## a-SiO₂ (4.1 F/nm²), etch step (*O)2SiF2 + CF3(g) → (*O)SiF2(CF3) + *O• (CF3• breaking the Si-O back bond, from the Si side), initial bond lengths of one Si at the site: Si–F 1.56, 1.58 Å and Si–O 1.60, 1.61 Å, 1.61 Å bond cleaved, 1.45 nm² cell
HSE06-D3(BJ)//r²SCAN+rVV10 with a ωB97M-V cluster correction results
remark: r2SCAN+rVV10 missed its lab check on barriers; a lower path may exist; one patch of a glass that a learned potential made; one site of one small amorphous model; semilocal DFT tends to lower or remove radicals' barriers; the surface is metastable, as it has a lower form
activation energy E_a with respect to the adsorbed reactant state: 2.77 eV
transition-state energy relative to the separated reactants: 2.65 eV
backward barrier: 0.15 eV
overall energy barrier (largest rise from any state to a later one): 2.77 eV

## a-HfO₂ (6.7 OH/nm²), reaction C4H12NOSi* + H2O → C4H13NOSi + OH* at a full inhibitor layer of bis(dimethylamino)dimethylsilane (bound by SiMe2(NMe2)2 + H* → SiC4H12N* + C2H7N; 1.7 per nm²), slab cell with a surface area of 1.19 nm²
ωB97M-V//r²SCAN+rVV10 results
remark: r2SCAN+rVV10 missed its lab check on layers' densities and losses; one patch of a glass that a learned potential made
reaction barrier from the adsorbed state: 0.56 eV
transition-state energy relative to the separated reactants: -0.02 eV
reaction energy with the products still adsorbed, referenced to the separated reactants: -0.11 eV
reaction energy from the separated reactants to the separated products: 1.01 eV
desorption energy of the gaseous by-product: 1.12 eV

## amorphous Si₃N₄ with 4.3 NH₂ and 4.3 NH per 100 Å² of surface, reaction NH2* + HCOOH → O2CH* + NH3, slab cell with a surface area of 1.16 nm²
rev-vdW-DF2//r²SCAN+rVV10 results
remark: r2SCAN+rVV10 missed its lab check on barriers; its edge-sharing tetrahedra may be unusually reactive; one patch of a glass that a learned potential made; the slab has a lower form
reaction barrier from the adsorbed state: 0.89 eV
transition-state energy relative to the separated reactants: -0.06 eV

## Si(100) 2×1 with both atoms of every dimer bearing one Cl, etch step (*Ge)(*Si)SiCl2 + Cl2(g) → (*Si)SiCl3 + *GeCl (Cl2 breaking the Si-Ge back bond; once the site has reacted with 1 Cl2; Ge in place of one of the site's Si neighbours), A = 1.18 nm² per surface cell
ωB97M-V//r²SCAN+rVV10 results
remark: r2SCAN+rVV10 missed its lab check on barriers; a lower path may exist; includes the strain of a crowded layer
energy barrier from the adsorbed state: 0.63 eV
transition-state energy relative to the separated reactants: 0.39 eV
barrier height for the reverse reaction: 3.01 eV
overall barrier (largest rise from any state to a later one): 0.63 eV

## Si0.5Ge0.5(100)-(2×1), with one H on each dimer atom, etch step (*Si)2(*SiH)GeH + H2O(g) → (*Si)(*SiH)GeH(OH) + *SiH (H2O breaking the Ge-Si back bond), at a site where one Ge atom starts bonded to H at 1.54, Si at 2.40, Si at 2.41, Si at 2.44 Å, 1.22 nm² cell
r²SCAN+rVV10 results
remark: this method missed its lab check on barriers; one random arrangement of the alloy
energy barrier from the adsorbed state: 1.84 eV
transition-state energy relative to the separated reactants: 1.59 eV
barrier height for the reverse reaction: 0.95 eV
overall barrier (largest rise from any state to a later one): 1.84 eV

## monoclinic ZrO₂(001) with a bridging hydroxyl coverage of 7.5 OH/nm², reaction O-H* + AlMe2Cl → O-AlMeCl* + CH4 (first ligand exchange), lateral cell area of 1.07 nm²
rev-vdW-DF2//r²SCAN+rVV10 results
remark: r2SCAN+rVV10 missed its lab check on barriers
energy barrier measured from the adsorbed state: 0.62 eV
transition-state energy relative to the separated reactants: -1.26 eV
reverse activation energy from the adsorbed products: 1.00 eV

## amorphous Al₂O₃ (7.2 F nm⁻²), ligand transfer F* + Hhfac → hfac* + HF, which hands hfac to a top Al atom (originally bonded to 2 O and 2 F), A = 1.11 nm² per surface cell
RPBE//r²SCAN+rVV10 results
remark: r2SCAN+rVV10 missed its lab check on barriers; a lower path may exist; one patch of a glass that a learned potential made; the barrier may be largely the molecule's release from another site; the surface is metastable, as it has a lower form
energy barrier from the adsorbed state: 1.29 eV
transition-state energy relative to the separated reactants: 1.00 eV
reverse activation energy from the adsorbed products: 0.57 eV